{"compound": "amorphous Ga-Zn oxide (Ga:Zn = 2:1)", "system": "O atom (bonded to 2 Ga and 1 Zn; 3.35 Å from the defect) at interstitial H (charge +1; as a hydroxyl; nearest metals Zn at 2.4 Å, Ga at 2.4 Å, Ga at 2.6 Å, Zn at 2.6 Å and Ga at 2.8 Å)", "method": "r2SCAN", "remark": "not checked against measurements; a learned potential made the glass; includes a lasting rearrangement of the glass; without the cell's charged background, about 0.2 eV higher per unit of positive charge; with the core hole its sign may differ", "initial-state O 1s core-level binding energy shift relative to the O average in the defect-free film [eV]": -0.37, "O 1s binding energy shift in the initial-state approximation, relative to the same atom without the defect [eV]": -0.01}